Calculated properties

crystal & space group & system & theory & DOS within ~0.2 eV of E$_{F}$ [states/eV per atom] \\
\hline
C$_{3}$Si$_{2}$ & Imm2 & under 2 GPa pressure & optB88-vdW & 0.139 \\